4H-SiC (P63mc), Mg on Si's site next to Si on C's site, 4H polytype, charge +1, spin 1/2, on the hexagonal site of Si and the quasi-cubic site of C, about Cs symmetry, nucleus: C with 3 Si at 1.87 to 1.99 Å and 1 Mg at 2.14 Å, 2.33 Å from the atom with the most spin, mean of 2 alike
functional: r2SCAN on HSE06 geometries
remark: this charge is never the stable one
Voronoi atomic spin population ρ: 0.074 electrons

HfO2 (Pca21), Ti on Hf's site next to a vacancy of O, charge -1, spin 1/2, on the O site with 4 Hf at a mean 2.18 Å, about C1 symmetry, nucleus: Hf with 7 O at 2.03 to 2.25 Å, 3.91 Å from the atom with the most spin
functional: HSE06
remark: the electron may be partly the host's own
Voronoi atomic spin population ρ: 0.003 electrons
Nd↑ − Nd↓ in the atom's PAW sphere: 0.003 electrons